Simulation summary

Si(111), with one H on each top Si atom, then modified (H replaced by Cl: 2.6 per nm²), recoil ejection of SiCl from the surface, kick along the outward normal to the group SiCl as a whole, which has 3 Si-Si bonds to the surface and whose Si lies 2.08 Å below the highest atom, 1.15 nm² cell at 0 K, one trajectory after a recoil of 9.603 eV by r2SCAN molecular dynamics → Δz(SiCl, t = 9.69 fs) 0.51 Å, Δz(SiCl, t = 20.19 fs) 1.02 Å, Δz(SiCl, t = 33.98 fs) 1.56 Å, Δz(SiCl, t = 49.37 fs) 2.05 Å, Δz(SiCl, t = 69.17 fs) 2.55 Å, Δz(SiCl, t = 93.37 fs) 3.02 Å